Task: estimate the G₀W₀@r2SCAN, without spin-orbit coupling result for MgO (Fm-3m) (wavelength: 355, thickness: 2000, diameter: 80, bias: 5, gap: G0W0, bands: semilocal).
Answer: calculated energy gap of the photodiode's absorbing layer 8.12 eV